Computed values

[DFT (r2SCAN)] Tm4B3C4 in P-1, (110) surface: work function = 3.08 eV
[DFT (r2SCAN)] Ca2ScPt7As3 in I-4m2, (116) surface: work function = 4.51 eV
[DFT (r2SCAN)] Y3NiGa10 in Pmmm, (102) surface, no spin: work function = 3.83 eV
[DFT (r2SCAN)] Nb5In in Cmmm, (131) surface: work function = 4.50 eV
[DFT (r2SCAN)] (102)-oriented BiMoO4 surface in Cmcm: work function = 4.73 eV
[DFT (r2SCAN)] (13-41)-oriented Li6Mg surface in R-3: work function = 3.02 eV
[DFT (r2SCAN)] (101)-oriented Co5Si2B surface in I4/mcm: work function = 4.58 eV
[DFT (r2SCAN)] (111)-oriented Ta4FeGa surface in P4/mcc: work function = 4.18 eV
[r²SCAN+rVV10] (0001)-oriented Sn3Se4 surface in R-3m: work function = 5.27 eV
[DFT (r2SCAN)] (111)-oriented A15 Ti3Hg surface in Pm-3n: work function = 3.69 eV
[DFT (r2SCAN)] (061)-oriented Hf2CuGe4 surface in Cmcm: work function = 4.58 eV
[DFT (r2SCAN)] (112)-oriented TaW3 surface in Immm: work function = 4.77 eV
[DFT (r2SCAN)] (100)-oriented Sr4Nb5O15 surface in C2/m: work function = 2.90 eV
[DFT (r2SCAN)] (101)-oriented HfNiSi surface in Pnma, non-spin-polarized: work function = 3.79 eV
[DFT (r2SCAN)] (20-1)-oriented Sc2Co3Si5 surface in C2/c: work function = 4.35 eV
[DFT (r2SCAN)] (110)-oriented Sr3Nb2O7 surface in I4/mmm: work function = 2.55 eV
[DFT-PBEsol] Co4Be3B in P4/mmm, (104) surface: work function = 5.09 eV
[DFT (r2SCAN)] (112)-oriented Ta2Ga surface in I4/mcm: work function = 4.15 eV
[r²SCAN+rVV10] (112)-oriented Zr6Mn7 surface in C2/m: work function = 3.80 eV
[DFT-PBEsol] (201)-oriented Ti3ZnO surface in P4/mbm: work function = 4.26 eV
[DFT (r2SCAN)] Ru2GeP in P21/c, (011) surface: work function = 5.08 eV
[r²SCAN+rVV10] (0001)-oriented Nb4H3Se2S6 surface in P6_3/mmc: work function = 5.96 eV
[DFT (r2SCAN)] (312)-oriented Ti5GeSi2 surface in Cmcm: work function = 3.95 eV
[DFT (r2SCAN)] Hf4NiAs in I422, (112) surface, no spin: work function = 3.73 eV